DFT results

compound & system & theory & remark & single stable charge state over the full range of EF in the Si gap [e] \\
\hline
Si dangling bond (backed by two N and one O) with added O near the interface of Si2N2O on Si(001) & 3.4 Å into the amorphous Si2N2O from interface 2 & HISS & one site in one model; shallow levels aren't counted; a lower structure may be missing; the passivant also bonds to other atoms & -1 \\
B-substituted Si dangling-bond site (two Si and one O back-bonds) near the SiO2/Si(001) interface & 1.3 Å into the Si from interface 1 & HISS & one site in one model; shallow levels aren't counted & 0.00 \\
Si dangling bond (backed by three Si) with added F near the interface of HfO2/SiO2 on Si(001) & 0.6 Å into the Si from interface 1, the upper (001) face of Si against SiO2 & r2SCAN & one site in one model; shallow levels aren't counted; a lower structure may be missing & 0.00 \\